Simulation summary

## reduced-density amorphous InGaZnO4 (ρ = 5.24 g cm⁻³), O atom (bonded to 2 In and 2 Zn; 3.10 Å from the defect) at an O vacancy holding one H (charge +1; as H on metal; the missing O was bonded to 1 In, 1 Ga and 1 Zn; nearest metals In at 2.1 Å, Zn at 2.4 Å, Ga at 3.3 Å, In at 3.5 Å and Zn at 3.7 Å)
HSE06 on r²SCAN geometries results
remark: such values missed their lab check; a learned potential made the glass; includes a lasting rearrangement of the glass
¹⁷O NMR quadrupolar coupling parameter C_Q: -2.42 MHz